Simulation summary

r2SCAN predicts that tetragonal Fe2MnGa (P4/mmm, tetragonal) has a maximum on-site magnetic moment of 3.16 Bohr magnetons, a Js of 1.88 T, a Fermi-level spin polarization magnitude of 68 % and an E(lowest non-FM order) − E(FM) of 29 meV per magnetic atom.
HSE06 predicts that triclinic TlPbSCl (P-1, triclinic) has a calculated band gap of 1.85 eV.
PET-MAD, quasi-harmonic to first order, on a structure that the potential relaxed and DFT didn't predicts that orthorhombic ThCoB4 (Cmmm, orthorhombic) has an orientationally averaged coefficient of linear thermal expansion α at room temperature from a machine-learned interatomic potential of 7.9 10⁻⁶/K, a mean linear thermal expansion coefficient from 300 to 1000 K predicted by a machine-learning potential of 9.2 10⁻⁶/K, a Grüneisen parameter γ at room temperature (MLIP) of 1.48, a thermal pressure coefficient αK_T at room temperature (MLIP) of 4.30 MPa/K, a lattice thermal expansion coefficient (1/a)(da/dT) at room temperature with an ML potential of 3.8 10⁻⁶/K and an αb (300 K, MLIP) of 4.6 10⁻⁶/K.
r2SCAN gives Li8SrPt (Fm-3m) a total magnetic moment per atom of 0.00 Bohr magnetons per atom.
r2SCAN gives Heusler ScCu2Ga (Fm-3m) a 300 K resistivity of 8-nm-wide square nanowires calculated with the r²SCAN functional of 28.5 micro-ohm cm.
PET-OMAD, quasi-harmonic to first order (on a structure that the potential relaxed and DFT didn't) gives rhombohedral CaNbN2 (R-3m, rhombohedral) an orientationally averaged coefficient of linear thermal expansion α at room temperature from a machine-learned interatomic potential of 8.4 10⁻⁶/K, a mean linear thermal expansion coefficient from 300 to 1000 K predicted by a machine-learning potential of 9.8 10⁻⁶/K, a Grüneisen parameter γ at room temperature (MLIP) of 1.74, a lattice thermal expansion coefficient (1/a)(da/dT) at room temperature with an ML potential of 10.7 10⁻⁶/K, an αb (300 K, MLIP) of 10.7 10⁻⁶/K and an αc (300 K, MLIP) of 3.9 10⁻⁶/K.
r2SCAN predicts that a rock-salt tin monophosphide(111) slab has a surface energy γ of 0.29 J/m².
PBEsol gives tetragonal CoBe2Si (I4/mmm, tetragonal) a formation energy per atom of -0.32 eV/atom.
r2SCAN+D4 gives rhombohedral lithium cyanate (R3m, rhombohedral) a principal component of the electric field gradient at the nitrogen nucleus of -0.57 10²¹ V/m², an EFG asymmetry parameter η at N of 0.00 and an upper NQR transition frequency ν_+ of ¹⁴N of 0.210 MHz.
r2SCAN predicts that ZrNiSb (Pnma) has a logarithmic average phonon frequency ω_log in r2SCAN of 14.7 meV and a λep⟨(ħω)²⟩ of 85 meV².
r2SCAN+rVV10 gives monoclinic La2O(CN2)2 (C2/c, monoclinic) a formation energy per atom of -1.52 eV/atom.
r2SCAN predicts that SrNi2P2 (I4/mmm) has an electron-phonon resistivity at 300 K of 30.2 micro-ohm cm.
r2SCAN predicts that La3BiN (Pm-3m) has a crystallographic density Dx of 7.93 g/cc, an energy relative to competing phases of 55 meV atom⁻¹, a cohesive energy (E_coh) of 4.91 eV/atom and a density of states at the Fermi level of 0.80 per eV per atom.
r2SCAN+rVV10 predicts that trigonal Ca2Pb4Se3Br6 (P-3m1, trigonal) has an electron effective mass of 0.32 mₑ.
r2SCAN gives orthorhombic Fe2Ge (Pbcm, orthorhombic) a maximum on-site magnetic moment of 2.50 Bohr magnetons and a Js of 1.31 T.
HSE06 with spin-orbit coupling predicts that orthorhombic AgInTe (Pnma, orthorhombic) has a calculated band gap of 0.10 eV.